First-principles data

crystal  symmetry  case  method  remark  result
the reaction CoCp(CO)2* → Co(CO)2* + (Cp)* on Si-terminated CoSi2(111) precovered with 16.1 Si per nm²  -  1.49 nm² cell  r2SCAN+rVV10//rev-vdW-DF2  the same calculation in rev-vdW-DF2 missed its lab check on clean surfaces' barriers; DFT didn't follow the whole path; the clean surface's value is doubtful; it binds differently on the clean surface  ETS(covered) − ETS(clean), both relative to the gas phase 0.15 eV
clean InAs(110)  -  reaction Si2H6(g) → SiH3* + SiH3* (dissociative adsorption; SiH3 goes to the In atom and SiH3 to the As atom) at two bonded surface atoms (bare In and bare As), 1.57 nm² cell  r2SCAN+rVV10  -  new Si-In bond length in the product 2.59 Å; new Si-As bond length in the product 2.34 Å
free-standing brookite TiO2 nanosheet with (210) faces and 4 cation layers  -  reference cell for hkl: 9.2 × 5.4 × 5.1 Å, adsorbate loading per face: 7 H2O per 73 Å²  LDA on r2SCAN+rVV10 geometries  not checked against measurements; these methods wrongly put other TiO2 phases below rutile  energy with respect to bulk rutile (P42/mnm) and gas-phase H2O at 0 K -325.0 meV per cation; energy of the parent bulk crystal relative to bulk rutile (P42/mnm) -31.7 meV per cation
tetragonal (P42/nmc) Hf0.75Zr0.25O2 with Ti on 6.25% of the cation sites  -  stress-free, one quasi-random Hf23Zr7Ti2O64 cell  HSE06 hybrid DFT  the same calculation in r2SCAN+rVV10 missed its lab check; the tetragonal cell is distorted, and is tetragonal only on average; the cell is held, and may deform if free; linear only in small fields  average clamped static dielectric constant 48.0; smallest principal static relative permittivity, strain-clamped 19.0; intermediate principal value of the clamped static dielectric tensor 53.5; highest principal static k value at fixed strain 71.4
TiB2  P6/mmm  In diffusion via vacancies, replacing titanium, with a titanium-site vacancy as its partner  r2SCAN meta-GGA  -  net atomic charge of In from Bader analysis, lowest-energy state 1.22 e; local magnetic moment on In in the most stable configuration 0 μ_B; defect relaxation volume in the ground state 5.1 Å³; shortest In-B distance in the lowest-energy state 2.37 Å; shortest In-Ti distance in the lowest-energy state 2.94 Å
bare rutile SnO2(110)  -  ordered monolayer of C6H6O (R-OH → RO* + H*, R = phenyl, H* on a surface anion), 2.33 molecules per nm², 1 per cell  r2SCAN+rVV10 on rev-vdW-DF2 geometries  this kind of calculation missed its lab check; sensitive to the slab's thickness; such changes were mostly too negative  coating-induced vacuum level shift without band bending -1.41 eV
InF3 surface with (01-12) orientation  -  reaction In* + F* + CF3COOH(g) → In(CF3COO)* + HF(g) at a top In atom (originally bonded to 6 F), in-plane supercell area: 1.17 nm2  r2SCAN+rVV10  not checked against measurements  reaction energy for uptake of the ligand -0.68 eV
theta-Al2O3  C2/m  Si on Al's site next to Si on Al's site, charge +1, spin 1/2, on the Al site with 4 O at a mean 1.77 Å and the Al site with 4 O at a mean 1.77 Å, about Cs symmetry, nucleus: O with 1 Si at 1.67 Å and 2 Al at 1.92 Å, 1.67 Å from the atom with the most spin, mean of 2 alike  HSE06 hybrid DFT  this charge is never the stable one  oxygen-17 hyperfine interaction tensor eigenvalue closest to zero -62.9 MHz; oxygen-17 hyperfine interaction tensor eigenvalue with the middle absolute value -63.4 MHz; ¹⁷O A-tensor eigenvalue of largest magnitude -84.9 MHz; core contribution to the ¹⁷O Fermi contact term 4.42 MHz